Calculated properties

Q: What does HSE06 on r²SCAN+rVV10 geometries give for wz-Zn0.67Mg0.33O alloyed with Se at an anion fraction of 8.33% (0 GPa, one Zn32Mg16O44Se4 quasirandom supercell, lowest of the unconstrained ferroelectric switching paths found, 48 formula units) (remark: not checked against measurements)?
A: The switching barrier is 43.6 meV per formula unit.

Q: What does HSE06 on r²SCAN+rVV10 geometries give for wurtzite ZnO co-doped with Na (4.17% of cation sites) and Y (4.17% of cation sites) (zero stress, single Zn44Na2Y2O48 SQS, homogeneous polarization switching via the nonpolar h-BN-like phase) (remark: not checked against measurements)?
A: The switching barrier is 106.5 meV per formula unit.

Task: estimate the HSE06 on r²SCAN+rVV10 geometries result for polar orthorhombic (Pca21) Hf0.75Zr0.25O2 with Gd on 12.5% of the cation sites and compensating vacancies on 3.12% of the O sites (fully relaxed, one Hf21Zr7Gd4O62 SQS, uniform shift-across (SA) switching path through Pbcm, O passing through the cation planes) (remark: not checked against measurements).
Answer: switching barrier 195.8 meV per formula unit

Q: What does r²SCAN+rVV10 give for polar orthorhombic HfO2 (space group Pca2_1) with 6.25% of the cations replaced by Y and 6.25% by Nb ((001) layer under equibiaxial strain of -2%, one Hf28Y2Nb2O64 special quasi-random cell, domain-wall-free switching through Pbcm with oxygen displaced across the cation layers) (remark: not checked against measurements)?
A: The switching barrier is 138.1 meV per formula unit, the energy of the reversed state relative to the start, with the dopants left in place is 0.8 meV per formula unit and the spontaneous polarization (half the charge switched along c) is 66.3 μC/cm².

Q: What does DFT (LDA) give for polar orthorhombic (Pca21) Hf0.5Zr0.5O2 with Si on 3.12% of the cation sites and uncompensated vacancies on 3.12% of the O sites (stress-free, one quasi-random Zr16Hf15SiO62 cell, uniform polarization reversal with oxygen crossing the cation planes, through Pbcm) (remark: not checked against measurements)?
A: The switching barrier is 138.7 meV per formula unit, the energy of the reversed state relative to the start, with the dopants left in place is 29.4 meV per formula unit and the spontaneous polarization (half the charge switched along c) is 68.3 μC/cm².

Task: estimate the DFT (LDA) result for polar orthorhombic (Pca21) Hf0.75Zr0.25O2 with Ca on 3.12% of the cation sites and compensating vacancies on 1.56% of the O sites (stress-free, one quasi-random Hf23Zr8CaO63 cell, uniform polarization reversal through the tetragonal structure) (remark: not checked against measurements).
Answer: switching barrier 51.0 meV per formula unit, energy of the reversed state relative to the start, with the dopants left in place 15.4 meV per formula unit and spontaneous polarization (half the charge switched along c) 52.0 μC/cm²

Task: estimate the DFT (r2SCAN) result for polar orthorhombic Hf0.5Zr0.5O2 (space group Pca2_1) with 6.25% of the cations replaced by Y and 6.25% by Ta ((001) layer under equibiaxial strain of +2%, one Hf14Zr14Y2Ta2O64 special quasi-random cell, domain-wall-free switching through Pbcm with oxygen displaced across the cation layers) (remark: not checked against measurements).
Answer: switching barrier 172.7 meV per formula unit, energy of the reversed state relative to the start, with the dopants left in place 0.6 meV per formula unit and spontaneous polarization (half the charge switched along c) 73.7 μC/cm²

Q: What does DFT (r2SCAN) give for polar orthorhombic (Pca21) Hf0.5Zr0.5O2 with Cr on 12.5% of the cation sites and compensating vacancies on 3.12% of the O sites (stress-free, one quasi-random Hf14Zr14Cr4O62 cell, uniform polarization reversal with oxygen crossing the cation planes, through Pbcm) (remark: not checked against measurements)?
A: The switching barrier is 195.7 meV per formula unit, the energy of the reversed state relative to the start, with the dopants left in place is 23.8 meV per formula unit and the spontaneous polarization (half the charge switched along c) is 79.2 μC/cm².

Task: estimate the r²SCAN+rVV10 result for Be-doped wurtzite ZnO with Be on 25% of cation sites (uniform switching path through layered-hexagonal, (0001) film, ε_biax = -2%, one quasirandom Zn36Be12O48 cell) (remark: not checked against measurements).
Answer: switching barrier 292.4 meV per formula unit, energy of the reversed state relative to the start, with the dopants left in place -3.7 meV per formula unit and spontaneous polarization (half the charge switched along c) 100.9 μC/cm²

Q: What does HSE06 on r²SCAN+rVV10 geometries give for Gd-doped wurtzite GaN with Gd on 33.3% of cation sites ((0001) film, biaxial strain ε = -2%, one Ga32Gd16N48 quasirandom cell, lowest-lying unconstrained +P to −P path found, 48 f.u.) (remark: not checked against measurements)?
A: The switching barrier is 34.5 meV per formula unit.

Task: estimate the DFT (LDA) result for wurtzite GaN co-doped with Sr (8.33% of cation sites) and Hf (8.33% of cation sites) (zero stress, single Ga40Sr4Hf4N48 SQS, homogeneous polarization switching via the nonpolar h-BN-like phase) (remark: not checked against measurements).
Answer: switching barrier 368.2 meV per formula unit, energy of the reversed state relative to the start, with the dopants left in place 19.5 meV per formula unit and spontaneous polarization (half the charge switched along c) 125.4 μC/cm²

Q: What does HSE06 on r²SCAN+rVV10 geometries give for polar orthorhombic (Pca21) ZrO2 with In on 6.25% of the cation sites and compensating vacancies on 1.56% of the O sites (ε = +2% (biaxial), (111) film, Zr30In2O63 SQS supercell, uniform P reversal along the tetragonal-mediated path) (remark: not checked against measurements; probably an upper bound)?
A: The switching barrier is 20.5 meV per formula unit.

Q: What does DFT (LDA) give for polar orthorhombic (Pca21) Hf0.5Zr0.5O2 with Ce on 6.25% of the cation sites ((001) film at +3% biaxial strain, one quasi-random Hf15Zr15Ce2O64 cell, uniform polarization reversal with oxygen crossing the cation planes, through Pbcm) (remark: not checked against measurements)?
A: The switching barrier is 139.8 meV per formula unit, the energy of the reversed state relative to the start, with the dopants left in place is 0.1 meV per formula unit and the spontaneous polarization (half the charge switched along c) is 71.2 μC/cm².

Task: estimate the r²SCAN+rVV10 result for polar orthorhombic (Pca21) HfO2 with Gd on 12.5% of the cation sites and compensating vacancies on 3.12% of the O sites (ε = 0% (biaxial), (111) film, Hf28Gd4O62 SQS supercell, uniform P reversal along the tetragonal-mediated path) (remark: not checked against measurements; the tetragonal structure is distorted).
Answer: switching barrier 45.1 meV per formula unit, energy of the reversed state relative to the start, with the dopants left in place 40.8 meV per formula unit, spontaneous polarization (half the charge switched along c) 37.1 μC/cm² and spontaneous polarization (normal to the film) 21.6 μC/cm²

Task: estimate the HSE06 on r²SCAN+rVV10 geometries result for wurtzite GaN co-doped with Be (12.5% of cation sites) and Sn (12.5% of cation sites) (0 GPa, one Ga36Be6Sn6N48 quasirandom supercell, lowest of the unconstrained ferroelectric switching paths found, 48 formula units) (remark: not checked against measurements).
Answer: switching barrier 100.6 meV per formula unit

Q: What does HSE06 on r²SCAN+rVV10 geometries give for N,Cl-codoped polar orthorhombic ZrO2 (Pca2_1) with N on 1.56% and Cl on 1.56% of the anion sites (Zr32O62NCl simulation cell under stress-free conditions, homogeneous 180° switching with the roles of the ferroelectric and spacer layers reversed) (remark: not checked against measurements; the band's highest image may be no saddle; may be too low, as this method's own top may lie elsewhere; another path to the same state is lower)?
A: The switching barrier is 43.7 meV per formula unit.